First-principles data

At the DD-PBE0 level, hydrogen interstitial (H_i) in amorphous InGaZnO₄ (Fermi level at the conduction band minimum, against ½H2) (remark: a learned potential made the glass; not checked against measurements) shows a standard deviation over samples of the lowest formation energy among all sites, charge +1 of 0.15 eV and a standard deviation across samples of the formation energy at the most stable site in charge state -1 (hydride only for charge -1) of 0.15 eV.
According to DD-r2SCAN, a substitutional phosphorus impurity at the oxygen site (PO) in magnesia (MgO) (in its lowest form at each charge) (remark: not checked against measurements) has a donor level (0/+) above Ev of 3.26 eV, a d(ET − EV)/dp, +1/0 level of 12 meV/GPa and a pressure coefficient of EC − ε(+1/0) of 52 meV/GPa.
At the HSE06 on r2SCAN+rVV10 geometries level, Mg-doped layered hexagonal ZnO (66.7% of cation sites, layers held flat) (clamped to the wurtzite phase's (0001) plane at +2% biaxial strain, one quasi-random Mg32Zn16O48 cell) (remark: this method missed its lab check) shows a theoretical band gap (counting any defect levels) of 4.14 eV.
According to HSE06 on r2SCAN geometries, an O atom (bonded to 4 In; 3.72 Å from the defect) at an O vacancy holding one H (charge -1; as H on metal; the missing O was bonded to 2 In and 2 Zn; nearest metals Zn at 1.8 Å, Zn at 1.9 Å, In at 2.1 Å, In at 2.5 Å and Zn at 3.6 Å) in In-Ga-Zn oxide (amorphous, 4:2:3 metal atomic ratio) (remark: such values missed their lab check; a learned potential made the glass; it may ionize in a larger cell; metals trap two of the electrons, and in HSE06 such forms are almost never as stable as charge +1) has a nuclear quadrupole coupling constant C_Q of ¹⁷O of -1.77 MHz.
According to HSE06 on r2SCAN+rVV10 geometries, a freestanding HfO₂ membrane with (110) faces and 6 cation layers, derived from the tetragonal P42/nmc polymorph (indexed on a 3.6 × 3.6 × 5.2 Å cell, with 4 H2O taken up on each face per 26 Å² cell) (remark: not checked against measurements; some molecules are loosely bound and turn easily; sensitive to the arrangement of H; the k-mesh can miss a band edge) has a χ (bulk CBM, two-surface average) of 1.10 eV.
According to harmonic transition-state theory on r2SCAN+rVV10//rev-vdW-DF2, the reaction HI* → H* + I* on Ru(0001) (remark: the same calculation in rev-vdW-DF2 missed its lab check on barriers; the path may rise further; only an estimate, as no saddle converged) has a lg(k_fwd/s⁻¹) at 200 °C of 12.5, a lg(k_fwd/s⁻¹) at 300 °C of 12.5, a lg(k_fwd/s⁻¹) at 400 °C of 12.5, a log10(k_rev/s⁻¹) at 300 °C, per site at unit coverages of -9.5 and a base-10 logarithm of the reactive sticking coefficient at 300 °C of 0.0.
According to r2SCAN+rVV10 on rev-vdW-DF2 geometries, an ordered monolayer of the sulfonic acid C8H18O3S (R-SO3H → RSO3* + ½ H2, R = octyl) on clean Mo(110) (4.09 molecules per nm², 2 per cell) (remark: this kind of calculation missed its lab check; such changes were mostly too negative) has a WF shift vs. uncoated substrate of -3.03 eV.
At the PBE0-D3(BJ)//ωB97X-D3(BJ) level, the gas-phase dissociative ionization e⁻ + SiH(OMe) → SiH + OCH3⁺ (rearranged) + 2 e⁻ (remark: not checked against measurements) shows a thermodynamic threshold energy at 0 K of 11.78 eV.
At the r2SCAN+rVV10 level, the etch step (*O)(*Si)(*SiCl)SiCl + Cl2(g) → (*O)(*Si)SiCl2 + *SiCl2 (Cl2 breaking the Si-Si dimer bond; O inserted in one of its back bonds) on Cl-Si(100) surface (2×1, 1 Cl on each dimer atom) (1.18 nm² cell) (remark: the molecule's second half may instead land elsewhere or escape) shows a ZPE correction to ΔE_rxn (product relative to separated reactants) of 0.05 eV.
At the HSE06 on r2SCAN+rVV10 geometries level, monoclinic Hf₀.₅Zr₀.₅O₂, space group P21/c, doped with gadolinium (6.25% of cation sites) and containing 1.56% compensating oxygen vacancies (stress-free, one quasi-random Hf15Zr15Gd2O63 cell) (remark: not checked against measurements; 4f levels left out) shows a highest occupied electronic level measured from that of the polar Pca2_1 structure, with energies lined up at the anions of 0.05 eV and a CBM position referenced to the CBM of the polar Pca21 phase, using anion alignment of 0.49 eV.
At the ωB97M-V/SMD//B3LYP-D4 with 12 explicit outer waters and a learned potential's vibrations level, the aqueous conversion of [Ce(C2H3O2)(H2O)7]²⁺ (capped square antiprismatic, doublet, ligand bound by 2 carboxyl O) to [Ce(C2H3O2)(H2O)8]²⁺ (capped square antiprismatic, doublet, ligand bound by 1 carboxyl O) (balanced by liquid water; ligand, in any protonation state: acetate) (remark: not checked against measurements; unsure by about 10 kJ/mol) shows a standard Gibbs free energy change at 25 °C of 7.0 kJ mol⁻¹.
According to r2SCAN + T-matrix and Boltzmann transport, a substitutional lanthanum impurity at the carbon site (LaC) in 4H-silicon carbide (space group No. 186) (4H polytype, hexagonal (h) C site, charge -1, La relaxed off the site, no free-carrier scattering, averaged over directions) (remark: this method missed its lab check on dopants that give free carriers; the defect's scattering is probably a little low) has a lattice thermal conductivity κL (300 K, 1e17 defects/cm³) of 422 W/m-K, a kL (300 K, defect conc. 1e18 cm⁻³) of 386 W/m-K, a phonon contribution to the thermal conductivity at 300 K with 1 × 10¹⁹ defects per cm³ of 274 W/m-K and a phononic thermal conductivity at 300 K with 1 × 10²⁰ defects per cubic centimeter of 113 W/m-K.
At the r2SCAN+rVV10 level, tetragonal P42/nmc HfO₂ with Ce substituting 6.25% of the cations (clamped to the polar phase's (111) plane at -1% biaxial strain, in its own lowest orientation, one quasi-random Hf30Ce2O64 cell) (remark: not checked against measurements; the tetragonal cell is distorted, and is tetragonal only on average) shows a pseudocubic short-axis length of 5.148 angstrom, a middle pseudocubic lattice parameter of 5.154 angstrom and a longest pseudocubic axis of 5.253 angstrom.
According to one-shot HSE06 on r2SCAN+rVV10 orbitals and geometries, a free-standing (010) film of 6 cation layers cut from polar orthorhombic (Pca21) Hf0.5Zr0.5O2 (polar axis c, Hf and Zr in alternate planes, with 4 H2O taken up on each face per 27 Å² cell) (remark: not checked against measurements; some molecules are loosely bound and turn easily; sensitive to the arrangement of H) has an ionisation potential shift relative to the clean slab (measured from the bulk valence band maximum, averaged over the two faces) of 0.04 eV.
According to PBE0-D3(BJ)//ωB97X-D3(BJ), the gas-phase dissociative electron attachment e⁻ + TiCl4(NH3) → TiCl3(NH3)⁻ + Cl (remark: not checked against measurements) has a thermodynamic threshold energy at 0 K of 1.82 eV.
According to r²SCAN, orthorhombic CaAuGa (space group No. 62) (r2SCAN structure, axes b < a < c) has an average Fermi velocity of 6.34 ×10⁵ m/s.
At the r2SCAN-D4/SMD//B3LYP-D4 level, Si-H bond cleavage in SiH₂(GeH₃)-H (SiGe cluster model) by aqueous HF (3 further explicit waters, etchant at 1 mol/L, associative path) (remark: this method missed its lab check) shows a largest free energy barrier at 25 °C measured from the reactants or any preceding minimum of 70.6 kJ mol⁻¹ and a log10 of the Eyring rate constant per bond (s⁻¹) at 25 °C and 1 M etchant of 0.4.
At the r2SCAN-D4//ωB97X-D3(BJ) level, the gas-phase reaction between WOF₄ and atomic H yielding WOF₃ and HF by abstraction (remark: the same calculation in ωB97M-V missed its lab check on activation energies; strong spin-orbit coupling is left out) shows a ΔH‡ (298 K, doublet path, vs. separated reactants) of 44.7 kJ mol⁻¹.
At the rev-vdW-DF2//r2SCAN+rVV10 level, the reaction Hf(NMe2)4 → Hf(NMe2)3* + NMe2* (dissociative adsorption) on bare β-Si3N4(0001) (1.50 nm² cell) (remark: r2SCAN+rVV10 missed its lab check on barriers; a higher saddle may lie on the way; other bonds change too; the saddle may be that of another motion) shows a reverse barrier of 0.61 eV.
According to rev-vdW-DF2, atomic O on the Si-terminated C54-TiSi2(111) surface (axes a < b < c, the most weakly bound atom of an adsorbed layer of 4.4 O atoms/nm² (3 per cell), with the others left on the surface, most stable site) (remark: the clean surface is partly reconstructed) has a maximum displacement d_max of any host atom in response to all O in the supercell of 1.15 angstrom and a host-lattice strain energy per cell due to all O atoms of 1.80 eV.
At the r²SCAN level, an O atom (bonded to 3 Zn; 3.23 Å from the defect) at an O vacancy (charge 0; the missing O was bonded to 2 Ga and 2 Zn; nearest metals Ga at 1.4 Å, Ga at 1.6 Å, Zn at 2.1 Å, Zn at 2.5 Å and Zn at 3.3 Å) in In-Ga-Zn oxide (amorphous, 1:3:6 metal atomic ratio) (remark: such values missed their lab check; a learned potential made the glass) shows a nuclear quadrupole coupling constant C_Q of ¹⁷O of 4.39 MHz and a η (EFG) of 0.17.
At the r²SCAN level, an O atom (bonded to 2 In and 1 Ga; 2.89 Å from the defect) at interstitial H (charge -1; as a hydroxyl; nearest metals Zn at 2.3 Å, Ga at 2.4 Å, Ga at 2.4 Å, In at 2.8 Å and In at 3.2 Å) in amorphous In-Ga-Zn oxide (In:Ga:Zn = 1:3:2) (remark: such values missed their lab check; a learned potential made the glass; metals trap two of the electrons, and in HSE06 such forms are almost never as stable as charge +1; includes a lasting rearrangement of the glass) shows a nuclear quadrupole coupling constant C_Q of ¹⁷O of 5.70 MHz and a η (EFG) of 0.40.
At the HSE06 level, carbon in an interstitial position (Cᵢ) in α-quartz silicon dioxide (space group No. 154) (charge +1, spin 1/2, about C1 symmetry, nucleus: O with 1 C at 1.17 Å, part of the defect and with the most spin) (remark: a lower, rearranged state exists) shows a principal component of A(¹⁷O) with the smallest absolute value of 44.0 MHz, an intermediate-magnitude principal value of the ¹⁷O hyperfine tensor of 54.6 MHz, a ¹⁷O principal hyperfine coupling constant (largest in magnitude) of -186 MHz and a core-polarisation term of the isotropic ¹⁷O HFCC of 69.1 MHz.
According to CCSD(T)//ωB97X-D3(BJ), dissociative electron capture by gaseous TiH₂F₂ to give TiHF₂⁻ and atomic hydrogen (remark: not checked against measurements) has a thermodynamic threshold energy at 0 K of 1.37 eV.
According to r2SCAN-D4//ωB97X-D3(BJ), the gas-phase dissociative ionization e⁻ + AlCl3(SMe2) → AlCl3⁺ + Me2S + 2 e⁻ (remark: not checked against measurements) has a thermodynamic threshold energy at 0 K of 12.42 eV.
At the ωB97M-V//ωB97X-D3(BJ) level, gaseous MoCl3⁻ (anion of: molybdenum trichloride) shows a ground state multiplicity M of 5.
According to ωB97M-V//ωB97X-D3(BJ), gaseous InCl2(NSi2H6) (name: dichloro(disilylamido)indium) has a contribution of indium 5s atomic orbitals to the molecular orbital holding the excess electron in the relaxed anion of 37 %, a contribution of indium 5p atomic orbitals to the molecular orbital holding the excess electron in the relaxed anion of 25 %, a contribution of chlorine 3p atomic orbitals to the molecular orbital holding the excess electron in the relaxed anion of 21 %, a contribution of nitrogen 2p atomic orbitals to the molecular orbital holding the excess electron in the relaxed anion of 7 %, a fraction of the relaxed anion's excess-electron orbital outside the occupied free-atom shells of 6 % and a root-mean-square radius of the excess electron's orbital at the optimized anion geometry of 2.1 angstrom.
At the binary-encounter-Bethe (BEB) theory on Hartree-Fock orbitals with an ωB97M-V threshold level, gaseous Ta(NtBu)Cl3 (name: (tert-butylimido)trichlorotantalum) (remark: not checked against measurements; Hartree-Fock's electronic state may differ from DFT's) shows a total electron impact ionisation cross-section at 70 eV of 24.8 Å², a total electron impact ionisation cross-section at 100 eV of 24.2 Å², a total electron impact ionisation cross-section at 200 eV of 19.1 Å², a total electron impact ionisation cross-section at 500 eV of 11.2 Å² and a total electron impact ionisation cross-section at 1000 eV of 6.77 Å².
According to r²SCAN, Al migration by the vacancy mechanism in zinc-blende GaAs (space group F-43m) (path: the lowest for long-range travel, on Ga's site, paired with a vacancy of Ga, charge -3) (remark: a rival form or path lies close; this method missed its lab check) has a lowest eigenvalue of the saddle-point elastic dipole tensor relative to the orientation-averaged ground state (positive for lattice expansion) of -3.3 eV, a middle eigenvalue of ΔP = P_saddle − ⟨P_ground state⟩, with ⟨ ⟩ the average over orientations (positive for lattice expansion) of -0.3 eV and a max. principal value of the migration dipole tensor, transition state minus orientational average of the ground state (> 0 for expansion) of 5.2 eV.
At the r2SCAN-D4//ωB97X-D3(BJ) level, the gas-phase insertion reaction of SiF₂ with InCl₃ giving In(SiClF₂)Cl₂ shows a 298 K reaction enthalpy of -177.1 kJ mol⁻¹.
According to PBEsol, polar orthorhombic (Pca21) Hf0.5Zr0.5O2 with Se on 3.12% of the anion sites (stress-free, one quasi-random Hf16Zr16O62Se2 cell, single domain, axis 1 the long one and 3 along the polarization as counted from fluorite) (remark: not checked against measurements) has an e33 of -1.62 C m⁻², an e31 of -1.20 C m⁻², an e32 of -1.98 C m⁻², an e15 of -0.25 C m⁻² and an e24 of 0.57 C m⁻².
At the LDA level, beryllium- and tin-codoped wurtzite GaN, with 16.7% and 16.7% of cation sites occupied, respectively (stress-free, one quasi-random Ga32Be8Sn8N48 cell, single domain) (remark: not checked against measurements) shows an elastic constant C11 of 337 GPa, an elastic constant C12 of 126 GPa, an elastic constant C13 of 98 GPa, an elastic constant C33 of 365 GPa and an elastic constant C44 of 90 GPa.